Simulation summary

ωB97M-V/SMD//B3LYP-D4 with 12 explicit outer waters gives WO$_{2}$(H$_{2}$SiO$_{4}$)(H$_{3}$SiO$_{4}$)(OH)(H$_{2}$O)²⁻ (aq) (octahedral, singlet, ligand bound by 2 O, protonated at O ×5; ligand, in any protonation state: silicate) a total intrinsic atomic orbital (IAO) charge on the outer waters of -0.40 e.

ωB97M-V/SMD//B3LYP-D4 with 12 explicit outer waters gives aqueous [VO(NH2OH)(H2O)4]²⁺ (octahedral, doublet, ligand bound by 1 O on N, protonated at amine N; ligand, in any protonation state: hydroxylamine) a total intrinsic atomic orbital (IAO) charge on the outer waters of 0.58 e.

ωB97M-V/SMD//B3LYP-D4 with 12 explicit outer waters predicts that aqueous [Co(SO4)(OH)(H2O)4] (octahedral, singlet, ligand bound by 1 sulfuryl O; ligand, in any protonation state: sulfate) has a total intrinsic atomic orbital (IAO) charge on the outer waters of 0.15 e.

ωB97M-V/SMD//B3LYP-D4 with 12 explicit outer waters predicts that the aqueous [Sr(C$_{2}$HO$_{4}$)(H$_{2}$O)$_{6}$]⁺ ion (dodecahedral, singlet, ligand bound by 2 carboxyl O, protonated at carboxyl O; ligand, in any protonation state: oxalate) has a total intrinsic atomic orbital (IAO) charge on the outer waters of 0.35 e.

ωB97M-V/SMD//B3LYP-D4 with 12 explicit outer waters predicts that the aqueous species Mn(H$_{2}$PO$_{4}$)(H$_{2}$O)$_{5}$²⁺ (octahedral, quintet, ligand bound by 1 phosphoryl O, protonated at phosphoryl O ×2; ligand, in any protonation state: phosphate) has a total intrinsic atomic orbital (IAO) charge on the outer waters of 0.83 e.

ωB97M-V/SMD//B3LYP-D4 with 12 explicit outer waters predicts that [Ce(C$_{2}$H$_{5}$O$_{7}$P$_{2}$)(OH)(H$_{2}$O)$_{4}$] (solvent: water) (dodecahedral, singlet, ligand bound by 3 phosphoryl O, protonated at alcohol O and phosphoryl O; ligand, in any protonation state: 1-hydroxyethane-1,1-diphosphonate) has a total intrinsic atomic orbital (IAO) charge on the outer waters of 0.22 e.